{"formula": "tetragonal SrLaNi2N2", "sg": "P-4m2", "xc": "DFT-r2SCAN", "formation energy from the elements [eV atom⁻¹]": -0.82}
{"formula": "monoclinic Lu2Cu5Zn2S8", "sg": "Pm", "xc": "DFT-PBEsol", "formation energy from the elements [eV atom⁻¹]": -0.89}
{"formula": "rhombohedral MgZrN2", "sg": "R-3m", "xc": "DFT-r2SCAN", "total magnetic moment per atom [Bohr magnetons per atom]": 0.00}
{"formula": "orthorhombic NiSbAs", "sg": "Pca21", "xc": "DFT-r2SCAN", "density [g cm⁻³]": 7.79, "energy of cohesion [eV atom⁻¹]": 3.55, "electronic DOS g(EF) [per eV per atom]": 0.26}
{"formula": "monoclinic RbTaO3", "sg": "C2/m", "xc": "DFT-HSE06", "calculated band-gap energy [eV]": 5.17}
{"formula": "hexagonal Sc3Co2In4", "sg": "P-6", "xc": "DFT-r2SCAN", "cell volume per atom [Å^3/atom]": 19.1}
{"formula": "tetragonal Nb2Se", "sg": "P4/nmm", "xc": "optB86b-vdW", "formation energy from the elements [eV atom⁻¹]": -0.54}
{"formula": "(01-12)-oriented rhombohedral La2Ir3Al surface", "sg": "R-3m", "case": "alternative termination", "xc": "DFT-PBE", "surface energy γ [J/m2]": 1.24}
{"formula": "trigonal strontium digermanide", "sg": "P-3m1", "xc": "DFT-PBE", "total magnetic moment per atom [Bohr magnetons per atom]": 0.00}
{"formula": "GaO(OH)", "sg": "R3m", "xc": "r2SCAN, of the electrons alone", "refractive index (RI)": 1.810, "refractive index anisotropy (Δn)": 0.043, "observed": "GaO(OH) (orthorhombic, Pnma): refractive index 1.84"}
{"formula": "10^19 cm⁻³ Zn-doped CuGaSe2 from growth at 800 °C, Cu share 1 and anion share 1", "xc": "VASP (PBEsol)", "remark": "a lower limit", "decimal logarithm of the solubility in atoms per cubic centimetre": 21.50}
{"formula": "trigonal Ti2Ag2O", "sg": "P-3m1", "xc": "DFT-r2SCAN", "cell volume per atom [Å^3/atom]": 14.3}
{"formula": "monoclinic CsNa2BaH5", "sg": "C2", "case": "element: H, temperature: 600, vacancies: 2", "xc": "PET-MAD, by classical dynamics", "log10 of the H tracer diffusion coefficient (or its upper bound) at 600 K with 2% H vacancies, from MD with a universal interatomic potential [cm²/s]": -4.80, "base-10 logarithm of the hydrogen ion conductivity (or its upper limit) at 600 K with 2% vacancies on the hydrogen sublattice from molecular dynamics using a universal machine-learning potential [S/cm]": 0.43, "H diffusion activation energy Ea (2% of H sites vacant, MD with a universal MLIP) [eV]": 0.23}
{"formula": "(10-12)-oriented hexagonal Hf3Nb2Ga3 surface", "sg": "P63/mcm", "xc": "DFT-r2SCAN", "work function φ [eV]": 4.25}
{"formula": "Na3YCl6", "sg": "R-3", "xc": "r2SCAN+rVV10", "density [g cm⁻³]": 2.33, "energy of cohesion [eV atom⁻¹]": 3.92}
{"formula": "tetragonal Pd2B2O", "sg": "I4/mmm", "xc": "DFT-PBE", "density [g cm⁻³]": 5.87, "energy relative to the most stable decomposition products [meV atom⁻¹]": 236, "energy of cohesion [eV atom⁻¹]": 5.34, "electronic DOS g(EF) [per eV per atom]": 0.06}
{"formula": "orthorhombic zirconium nitride bromide", "sg": "Pmmn", "xc": "r2SCAN+rVV10", "total magnetic moment per atom [Bohr magnetons per atom]": 0.00}
{"formula": "hexagonal RbTa2Se4", "sg": "P-6m2", "xc": "DFT-PBE", "formation energy from the elements [eV atom⁻¹]": -0.99}
{"formula": "BaCeO3", "sg": "Pnma", "xc": "DFT-r2SCAN", "total magnetic moment per atom [Bohr magnetons per atom]": 0.00}
{"formula": "Rh(111), 160 °C, 100 Pa", "xc": "VASP (RPBE)", "lowest swap energy with the first subsurface layer [eV]": 0.00, "activation barrier for the O + H reaction [eV]": 1.26, "OH + H reaction barrier [eV]": 0.92, "log10(cleaning time/s)": 1.51}
{"formula": "orthorhombic ZrTi2Ga", "sg": "Cmcm", "case": "compare: mixture", "xc": "DFT-PBEsol", "PBEsol equilibrium volume [Å^3/atom]": 17.78, "PBEsol formation energy [eV atom⁻¹]": -0.345, "largest atomic magnetic moment calculated with the PBEsol functional [Bohr magnetons]": 0.00}
{"formula": "trigonal Li2EuTe2", "sg": "P-3m1", "xc": "r2SCAN+rVV10", "calculated band-gap energy [eV]": 0.51}
{"formula": "(10-10)-oriented hexagonal yttrium orthoaluminate surface", "sg": "P63/mmc", "xc": "r2SCAN+rVV10", "ionization potential (IP) [eV]": 5.56}
{"formula": "orthorhombic Lu4In2Se7", "sg": "Amm2", "xc": "r2SCAN+rVV10", "cell volume per atom [Å^3/atom]": 27.9}